First-principles data

formula, space group, system, method, remark, result
D022-Ga₃Ti, I4/mmm, -, PBE+SOC, -, DOS near EF (about ±0.2 eV) 0.377 states/eV per atom; mean magnitude of the group velocity on the Fermi surface 5.377 10⁵ m/s
C15 Rh₂Y, -, -, PBEsol, -, DOS near EF (about ±0.2 eV) 0.556 states/eV per atom; Hill shear modulus 73.00 GPa; Hill-averaged Young's modulus 192.0 GPa; C11 244.2 GPa; C12 137.9 GPa; C44 90.27 GPa
LaLiSi₃, I4mm, keeping the LaRhSi₃ lattice, PBEsol, -, "DOS near EF (about ±0.2 eV) 0.399 states/eV per atom; free-carrier plasma energy averaged over all directions 5.479 eV; ħω_p,ab 6.461 eV; unscreened plasma frequency along c 2.561 eV; orientation-averaged ρλ product 12.47 10⁻¹⁶ Ω m²; basal-plane resistivity scaling figure of merit (ρ0λ) 9.168 10⁻¹⁶ Ω m²"
MoCoAgCu, I-4m2, on the lattice of MoCoNiCu, PBE, -, DOS near EF (about ±0.2 eV) 0.840 states/eV per atom; mean magnitude of the group velocity on the Fermi surface 2.429 10⁵ m/s; largest atomic spin magnetic moment 0.000 Bohr magnetons
Cu₂InSb, P6̄m2, -, PBE, -, DOS near EF (about ±0.2 eV) 0.320 states/eV per atom; mean magnitude of the group velocity on the Fermi surface 9.735 10⁵ m/s
GeHfSiTi, Cmm2, -, rev-vdW-DF2, -, DOS near EF (about ±0.2 eV) 0.531 states/eV per atom; mean magnitude of the group velocity on the Fermi surface 3.619 10⁵ m/s
CdY, Pm3̄m, -, r²SCAN, -, DOS near EF (about ±0.2 eV) 0.862 states/eV per atom; mean magnitude of the group velocity on the Fermi surface 4.234 10⁵ m/s
AlCuRu₂, I4̄m2, -, PBEsol, -, DOS near EF (about ±0.2 eV) 0.957 states/eV per atom; mean magnitude of the group velocity on the Fermi surface 2.616 10⁵ m/s; Hill shear modulus 70.62 GPa; Hill-averaged Young's modulus 192.1 GPa; C11 286.1 GPa; C12 176.1 GPa
IrO2, P42/mnm, at 1.5 GPa, PBEsol, -, "DOS near EF (about ±0.2 eV) 0.470 states/eV per atom; free-carrier plasma energy averaged over all directions 3.956 eV; ħω_p,ab 4.267 eV; unscreened plasma frequency along c 3.247 eV; orientation-averaged ρλ product 11.89 10⁻¹⁶ Ω m²; basal-plane resistivity scaling figure of merit (ρ0λ) 10.66 10⁻¹⁶ Ω m²"
Heusler LiNi₂Sn, -, keeping the MgNi₂Sn lattice, LDA, -, DOS near EF (about ±0.2 eV) 0.635 states/eV per atom; mean magnitude of the group velocity on the Fermi surface 5.202 10⁵ m/s; largest atomic spin magnetic moment 0.000 Bohr magnetons
AlB2-type B₂Hf, -, -, PBE+SOC, -, DOS near EF (about ±0.2 eV) 0.099 states/eV per atom
Al₂Mo, P4/mmm, -, r²SCAN, -, "DOS near EF (about ±0.2 eV) 0.459 states/eV per atom; mean magnitude of the group velocity on the Fermi surface 4.428 10⁵ m/s; free-carrier plasma energy averaged over all directions 3.930 eV; ħω_p,ab 4.063 eV; unscreened plasma frequency along c 3.651 eV; orientation-averaged ρλ product 15.76 10⁻¹⁶ Ω m²"
MgCu2-type Al₂Sr, Fd3̄m, -, PBEsol, -, DOS near EF (about ±0.2 eV) 0.512 states/eV per atom; free-carrier plasma energy averaged over all directions 5.185 eV; orientation-averaged ρλ product 12.97 10⁻¹⁶ Ω m²
MoNbSi, P3m1, keeping the TaNbSi lattice, PBE, -, DOS near EF (about ±0.2 eV) 0.657 states/eV per atom; mean magnitude of the group velocity on the Fermi surface 5.536 10⁵ m/s
TaHfC2, P4/mmm, -, rSCAN, -, DOS near EF (about ±0.2 eV) 0.248 states/eV per atom; mean magnitude of the group velocity on the Fermi surface 8.547 10⁵ m/s
GeHg₂, Fm3̄m, -, PBEsol, -, DOS near EF (about ±0.2 eV) 0.369 states/eV per atom; mean magnitude of the group velocity on the Fermi surface 9.567 10⁵ m/s; Hill shear modulus 2.61 GPa; Hill-averaged Young's modulus 7.72 GPa; C11 63.84 GPa; C12 50.12 GPa
GaLi, Fd3̄m, -, PBEsol, doubtful, DOS near EF (about ±0.2 eV) 0.126 states/eV per atom
CHf₂N₂Ti, P3̄m1, keeping the Hf₂ZrCN₂ lattice, PW91, -, DOS near EF (about ±0.2 eV) 0.369 states/eV per atom
HfRu, Pm3̄m, keeping the TiRu lattice, PBEsol, -, DOS near EF (about ±0.2 eV) 0.225 states/eV per atom; mean magnitude of the group velocity on the Fermi surface 8.597 10⁵ m/s; free-carrier plasma energy averaged over all directions 5.911 eV; orientation-averaged ρλ product 13.35 10⁻¹⁶ Ω m²
AlB2-type B₂Mg, -, -, WC, -, DOS near EF (about ±0.2 eV) 0.236 states/eV per atom; mean magnitude of the group velocity on the Fermi surface 8.354 10⁵ m/s
Ru3Al, Immm, -, r²SCAN, -, DOS near EF (about ±0.2 eV) 0.888 states/eV per atom; mean magnitude of the group velocity on the Fermi surface 3.311 10⁵ m/s; free-carrier plasma energy averaged over all directions 5.188 eV; orientation-averaged ρλ product 7.762 10⁻¹⁶ Ω m²
rock-salt LaP, Fm3̄m, at 4 gigapascals, BLYP, doubtful, DOS near EF (about ±0.2 eV) 0.075 states/eV per atom
Ru2Al3, I4/mmm, -, LDA, -, DOS near EF (about ±0.2 eV) 0.269 states/eV per atom
C₃Ta₂Ti, P3̄m1, -, r²SCAN, -, DOS near EF (about ±0.2 eV) 0.295 states/eV per atom
Al₅Cu, P2/m, -, PBE, -, DOS near EF (about ±0.2 eV) 0.382 states/eV per atom
gamma-AlTi, P4/mmm, "+3% (001) biaxial strain, out-of-plane dimension fixed", r²SCAN, -, "DOS near EF (about ±0.2 eV) 0.836 states/eV per atom; mean magnitude of the group velocity on the Fermi surface 3.955 10⁵ m/s; free-carrier plasma energy averaged over all directions 4.809 eV; ħω_p,ab 4.998 eV; unscreened plasma frequency along c 4.406 eV; orientation-averaged ρλ product 9.410 10⁻¹⁶ Ω m²"
AgZn, Fd3̄m, -, PBEsol, -, DOS near EF (about ±0.2 eV) 0.245 states/eV per atom; mean magnitude of the group velocity on the Fermi surface 14.16 10⁵ m/s; C11 105.8 GPa; C12 113.6 GPa; C44 49.49 GPa
NaCl-type LaSe, -, -, PBE+D3(BJ), -, DOS near EF (about ±0.2 eV) 0.601 states/eV per atom; mean magnitude of the group velocity on the Fermi surface 6.821 10⁵ m/s
Ca₃NSi, Pm3̄m, keeping the Ca₃GeN lattice, r²SCAN, -, DOS near EF (about ±0.2 eV) 0.731 states/eV per atom
1T-LiTiS2, P-3m1, +1.6% biaxial strain in the (11-20) plane, PBEsol, -, DOS near EF (about ±0.2 eV) 0.496 states/eV per atom; mean magnitude of the group velocity on the Fermi surface 3.838 10⁵ m/s; free-carrier plasma energy averaged over all directions 3.819 eV; orientation-averaged ρλ product 14.52 10⁻¹⁶ Ω m²; elastic strain energy 3.776 meV/atom; mean in-plane stress σ∥ (positive = tensile) 2.384 GPa
Nb2CGa MAX phase, P63/mmc, -, PBEsol, -, DOS near EF (about ±0.2 eV) 0.424 states/eV per atom
In₂Li₃, R3̄m, -, PBEsol, -, "DOS near EF (about ±0.2 eV) 0.209 states/eV per atom; free-carrier plasma energy averaged over all directions 5.442 eV; ħω_p,ab 5.786 eV; unscreened plasma frequency along c 4.680 eV; orientation-averaged ρλ product 16.65 10⁻¹⁶ Ω m²; basal-plane resistivity scaling figure of merit (ρ0λ) 14.89 10⁻¹⁶ Ω m²"